First-principles data

- bare TiN(100) against amorphous SiO2 terminated by 4.1 OH per nm², initial uptake of (1-ethyl-1,4-cyclohexadiene)(ethylbenzene)ruthenium after the inhibitor 3-hexyne (100 Pa; a layer with a one-molecule gap in each cell wherever it stays), precursor pressure of 10 Pa: transition-state theory on r2SCAN+rVV10 (no better than guessing on published processes) (remark: this method missed its lab check on sticking probabilities; first steps on ideal surfaces, not a film's selectivity; one patch of a glass that a learned potential made; the limits are for a further step that takes 1 s or no time; the reference surface relaxed to a lower form; the slab has a lower form; this approach missed its lab check on selectivity; uptake on SiO2 is rough; uptake on TiN(100) is rough) lower limit of log10(uptake rate on TiN(100) / uptake rate on SiO2) at 150 °C -20.2, lower limit of log10(uptake rate on TiN(100) / uptake rate on SiO2) at 250 °C -17.1, lower limit of log10(uptake rate on TiN(100) / uptake rate on SiO2) at 350 °C -14.5, upper limit of log10 of the uptake rate on TiN(100) over that on SiO2 at 150 °C -15.8, upper limit of log10 of the uptake rate on TiN(100) over that on SiO2 at 250 °C -9.9, upper limit of log10 of the uptake rate on TiN(100) over that on SiO2 at 350 °C -6.9